Computed values

[r²SCAN] 4H-SiC [P6₃mc, No. 186], nearest-neighbor Oᵢ–Si_C pair, 4H polytype, charge 0, C1 symmetry, local vibrational mode: the 3rd highest of 3 found about its light atoms, an asymmetric Si-Si-Si stretch, in a phonon gap (remark: the structure changed as it relaxed): fractional contribution of the defect's silicon atom to the kinetic energy of the mode = 0.32, proportion of the vibrational mode's kinetic energy localised on one silicon atom 2.11 Å from the defect's silicon = 0.14, proportion of the vibrational mode's kinetic energy localised on one silicon atom 2.14 Å from the defect's silicon = 0.13, fractional contribution of the defect's oxygen atom to the kinetic energy of the mode = 0.10, mode KE fraction on one Si (1.58 Å from defect O) = 0.09, angle of the mode eigenvector to the crystallographic c axis at the defect's silicon atom = 66 °